Calculated properties

When a neutral Cu vacancy defect (Vac_Cu) in RuCuAl₃ (I4mm, no. 107) (25-site supercell) is calculated with r2SCAN, the D(E) averaged from about 0.4 eV below to about 0.4 eV above E_F is 0.227 states/eV per atom.